| formula | space group | system | method | remark | substitution energy [eV] |
|---|---|---|---|---|---|
| La2RuNi3Si4 | P-4m2 | Pd substituting for Ru, 1 in 4 | HSE06 | - | 0.21 |
| hcp Ru | P63/mmc | Be substituting for Ru, 1 in 36 | PET-OMAD-S (machine-learned potential) | - | 0.31 |
| Ir<sub>6</sub>MnTi<sub>5</sub> | Immm, no. 71 | Pd<sub>Ir</sub> (13-fold site), 1 of 12 replaced | r2SCAN+rVV10 | - | 0.77 |
| chalcopyrite-type silver iron sulfide | - | Pb<sub>Ag</sub>, 1 of 16 replaced | PBEsol | - | -0.35 |
| RbLiBr2 | P4/nmm | Se substituting for Br (6-fold site), 1 in 16 | SevenNet-l3i5 (machine-learned potential) | doubtful: the cell's symmetry or starting geometry may have kept it from a lower structure | 2.38 |
| Al<sub>6</sub>As<sub>3</sub>P<sub>2</sub>Sb | P3m1, no. 156 | Se<sub>As</sub> (site 3 of 3), 1 of 12 replaced | PBEsol | - | 0.32 |
| red lead (Pb<sub>3</sub>O<sub>4</sub>) | Pbam, no. 55 | Br<sub>Pb</sub> (site 2 of 2), 1 of 12 replaced | PET-OMat-S (machine-learned potential) | - | 3.15 |
| Bi<sub>3</sub>S<sub>3</sub>SbTe<sub>3</sub> | Cm, no. 8 | P<sub>S</sub> (next to 3 Bi), 1 of 9 replaced | HSE06+D3(BJ) | doubtful: it includes the strain energy of another functional's geometry | 1.97 |
| K2NiF4-type Ca2SiO4 | I4/mmm | Ti substituting for Ca, 1 in 10 | HSE06 | doubtful: it includes the strain energy of another functional's geometry | 2.66 |
| MgNiO<sub>2</sub> | Pmmm, no. 47 | Cl<sub>O</sub> (next to 4 Mg and 2 Ni), 1 of 24 replaced | mBEEF | doubtful: it includes the strain energy of another functional's geometry | 5.30 |
| AgPd<sub>2</sub>V | P4/mmm, no. 123 | Cu<sub>Pd</sub>, 1 of 16 replaced | HSE06 | - | 0.66 |
| C<sub>3</sub>GeSi<sub>4</sub> | Amm2, no. 38 | Sb<sub>Ge</sub>, 1 of 4 replaced | PBEsol | - | 1.85 |
| ZrIBr2 | Ama2 | Cl substituting for I, 1 in 8 | r2SCAN | doubtful: it includes the strain energy of another functional's geometry | -1.19 |
| MoPt<sub>2</sub>Si<sub>3</sub> | Pmc2<sub>1</sub>, no. 26 | Ni<sub>Pt</sub> (10-fold site), 1 of 8 replaced | SCAN+rVV10 | doubtful: it includes the strain energy of another functional's geometry | 0.69 |
| Ir<sub>2</sub>PdSc<sub>4</sub>Zn | R-3m, no. 166 | Ga<sub>Zn</sub>, 1 of 4 replaced | HSE06 | - | -0.22 |
| AlAsGa<sub>2</sub>N<sub>2</sub> | Imm2, no. 44 | Mg<sub>Al</sub>, 1 of 5 replaced | r2SCAN | - | -0.20 |